Formula & Symmetry & System & Theory & Ionization energy [eV] \\
\hline
cooperite (platinum monosulfide) & - & (101) surface plane & r2SCAN & 5.67 \\
HfPdTe₂ & P2₁/c & (100) surface plane & r²SCAN+rVV10 & 4.97 \\
Li2MgGe & F-43m & (110) surface & r²SCAN+rVV10 & 3.79 \\
SrHfB₂O₆ & R3̄ & (011̄2) surface plane & r2SCAN & 7.52 \\
Bi₂Si₂O₇ & P2₁/c & (100) surface plane & r2SCAN & 4.21 \\
triclinic distrontium divanadate & - & (010) surface plane & r2SCAN & 7.40 \\
orthorhombic lutetium tungstate & - & (100) surface plane & r2SCAN & 8.28 \\
MgNa₂Br₂Cl₂ & Pbam & (111) surface plane & r²SCAN+rVV10 & 6.83 \\